DFT results

At the PBEsol level, In on C's site in C (space group Fd-3m) (charge -1) (remark: from a small supercell, whose images affect the defect strongly) shows a distance between In and its 4 nearest C neighbours of 1.89 Å and a force constant k of the In–C stretch (4 nearest C atoms) of 29.5 eV/Å².